| compound | space group | theory | theoretical maximum gap around the Fermi energy [eV] | theoretical energy gap between occupied and unoccupied states [eV] |
|---|---|---|---|---|
| ordered Hf₀.₅Zr₀.₅S₂ | P2/m, no. 10 | r2SCAN+rVV10 | 1.198 | 1.198 |